Benchmark for RhC6N6H3 (P-31m)

Lattice constant c. Calculations give 5.661 Å with hybrid DFT (HSE06). In the lab it is 5.89 Å (trigonal).

Lattice constant a. Calculations give 6.714 Å with hybrid DFT (HSE06). Measurements give 6.56 Å (trigonal).